DFT results

Si substituting for Ir at the coincidence interface of IrAl(110) with Ta-terminated WC-type TaN(0001), one solute atom per 1.14 nm², matched at 9:16 surface cells, rotated by 5.9°, TaN strained by -0.4% and -4.2% | RPBE (remark: not checked against measurements; an idealized interface, with no sites tried inside the TaN) | solute segregation energy to the energetically preferred site from a substitutional site in bulk IrAl (negative if bound): -1.31 eV
Ir-site P at the coincidence interface of IrAl(110) on O-terminated α-quartz SiO2(0001), substituting for Ir 1.3 Å from the interface plane, one solute atom per 1.27 nm², matched at 10:6 surface cells, rotated by 0°, SiO2 strained by 1.4% and -0.6% | r2SCAN (remark: not checked against measurements; an idealized interface, with no sites tried inside the SiO2; the partner has distorted; the host has moments that may be an artifact) | E_seg relative to a substitutional site in bulk IrAl (negative if bound): -4.63 eV
Sn-for-Ir substitution at the Σ5 (310)[001] symmetric tilt grain boundary in IrAl of CsCl type, one solute atom per 0.85 nm² | r2SCAN (remark: not checked against measurements) | solute segregation energy to the energetically preferred site from a substitutional site in bulk IrAl (negative if bound): -2.91 eV